DFT results

[DFT (PBEsol)] sodium lithium cobalt hydride Na2LiCoH6 in No. 164, (11-20) surface, 7.5 Å thin film: IP = 4.2 eV
[hybrid DFT (HSE06)] sodium lutetium selenide NaLuSe2 in No. 166, (11-20) surface, 6.0 Å thin film: IP = 5.0 eV
[DFT-LDA] potassium sodium niobium selenide K2NaNbSe4, (100)-cut slab, slab thickness of about 12 Å, indexed in the ordered cell, Se atoms nearest the surface replaced with Te: IP = 5.8 eV
[hybrid DFT (HSE06)] indium manganese iodide InMnI3, (110)-cut slab, with a thickness of about 8 Å, orientation given in the ordered crystal's own axes (remark: not the ground state): IP = 6.3 eV
[hybrid DFT (HSE06)] Hg2Zn2S3Te in P3m1, (11-20) surface, 10.1 Å film: IP = 5.5 eV
[DFT (r2SCAN)] vanadium oxide VO2 in No. 63, (110) surface, 14.0 Å thin film: IP = 4.4 eV
[hybrid DFT (HSE06)] Cd6Se5Te(10-10) slab in No. 157, 6.5 Å thin film: IP = 6.3 eV
[hybrid DFT (HSE06)] NH4At(110) slab in No. 215, 15.4 Å thin film: IP = 5.4 eV
[HLE17] Ag2TeI4(100) slab in No. 87, 8.0 Å thin film: IP = 7.5 eV
[DFT (r2SCAN)] BeCd2ZnS4 in R3m, (11-20) surface, 5.8 Å film: IP = 6.3 eV
[DFT (PBEsol)] barium cadmium antimonide Ba2CdSb2 in No. 36, (100) surface, 4.9 Å thin film: IP = 2.8 eV
[DFT (PBEsol)] CsPSSe2 in Immm, (110) surface, 5.7 Å film: IP = 5.0 eV
[hybrid DFT (HSE06)] SiC in No. 160, 2D slab, layer number N = 1: IP = 5.5 eV [expt.: SiC (phase not stated): ionisation energy = 6.5 eV (approximate value)]
[hybrid DFT (HSE06)] magnesium manganese chloride Mg2MnCl6, 2D slab: IP = 7.9 eV
[rev-vdW-DF2] GeI2 in No. 164, 2D slab, number of layers: 4: IP = 6.0 eV
[DFT (r2SCAN)] RbNiInCl6 in P312, (11-20) surface, 6.3 Å film: IP = 7.1 eV
[DFT (r2SCAN)] Hg5SeTe4(100) slab in No. 82, 15.3 Å thin film: IP = 5.4 eV
[hybrid DFT (HSE06)] Hg3Zn2Se2Te3 in Cm, (010) surface, 6.5 Å film: IP = 5.6 eV
[DFT (PBEsol)] nickel tantalum oxide NiTaO4 in No. 109, (110) surface, 9.3 Å thin film: IP = 7.1 eV
[hybrid DFT (HSE06)] francium copper oxide FrCuO2 in No. 63, (100) surface, 13.7 Å thin film: IP = 4.8 eV
[r2SCAN+SOC] cadmium mercury zinc sulfide CdHg4ZnS6 in No. 8, (010) surface, 6.1 Å thin film: IP = 5.9 eV
[GAM] cadmium mercury telluride CdHgTe2 in No. 14, 2D slab, layer number N = 1: IP = 5.3 eV
[DFT (r2SCAN)] rubidium nickel antimonide Rb2NiSb2, (100)-cut slab, with a thickness of about 7 Å, orientation given in the ordered crystal's own axes: IP = 2.3 eV
[HSEsol] barium palladium sulfide BaPdS2 in No. 63, (110) surface, 5.7 Å thin film: IP = 4.2 eV
[GAM] Pb4SnSe5 in Immm, (100) surface, 4.3 Å film: IP = 4.5 eV
[DFT (PBEsol)] calcium lead telluride CaPb2Te3, (010)-cut slab, thickness ≈ 10 Å: IP = 4.5 eV
[DFT (PBEsol)] indium gallium arsenide In3GaAs4 in No. 156, (11-20) surface, 8.4 Å thin film: IP = 5.1 eV
[DFT (r2SCAN)] cesium aluminum hydride CsAlH2 in No. 63, (100) surface, 11.9 Å thin film: IP = 2.0 eV
[HISS] strontium manganese zirconium nitride SrMnZrN3, (110)-cut slab, slab thickness of about 9 Å, indexed in the ordered cell, Sr atoms nearest the surface replaced with Ba (remark: doubtful): IP = 3.3 eV
[PBEsol+D3] rubidium tin chloride RbSnCl3 in No. 11, (100) surface, 22.0 Å thin film: IP = 5.6 eV
[DFT (r2SCAN)] tetragonal double perovskite Cs2AgAuCl6(100) slab, 10.8 Å thin film: IP = 6.4 eV
[r2SCAN+D3(BJ)] zirconium tin sulfide ZrSn2S6 in No. 162, 2D slab, number of layers: 2: IP = 7.1 eV